Crystal  System  Functional  Remark  log10(k_rev/s⁻¹) at 300 °C, per site at unit coverages
dissociation step SiH3CH3(a) → CH3(a) + SiH3(a) on the Si-terminated NbSi2(10-12) slab with extra Si preadsorbed at an areal density of 13.7 nm⁻²  A = 1.53 nm²  harmonic transition-state theory on optB88-vdW//rev-vdW-DF2  the same calculation in rev-vdW-DF2 missed its lab check on clean surfaces' barriers; the surface itself rearranges; the layer rearranges into a higher form than its reference, and a lower one may exist; the layer has a lower arrangement that the search missed  -11.5